Simulation summary

| compound | system | functional | remark | Voronoi atomic spin population ρ [electrons] |
|---|---|---|---|---|
| diamond-cubic germanium | substitutional platinum atom (PtGe), at the measured lattice, charge +1, spin 1/2, about C3v symmetry, nucleus: Ge with 4 Ge at 2.45 Å, 8.05 Å from the atom with the most spin, mean of 3 alike | DD-PBE0 on HSE06 geometries | sensitive to the k-mesh | 0.008 |
| monoclinic hafnium oxide | lutetium-lanthanum pair (LuHf–LaHf), charge -1, spin 1/2, about C1 symmetry, nucleus: Hf with 7 O at 2.03 to 2.30 Å, 3.97 Å from the atom with the most spin | DD-PBE0 on HSE06 geometries | this charge is never the stable one | 0.006 |
| cubic gallium phosphide | tantalum incorporated on the gallium sublattice (TaGa), charge 0, spin 1, about Td symmetry, nucleus: Ga with 4 P at 2.35 to 2.37 Å, 3.89 Å from the atom with the most spin, mean of 12 alike | r2SCAN on HSE06 geometries | - | 0.024 |
| 4H-silicon carbide | tantalum incorporated on the silicon sublattice (TaSi), 4H polytype, charge -1, spin 1, on the quasi-cubic site of Si, about C3v symmetry, nucleus: C with 4 Si at 1.88 Å, 4.22 Å from the atom with the most spin, mean of 6 alike | r2SCAN on HSE06 geometries | - | 0.012 |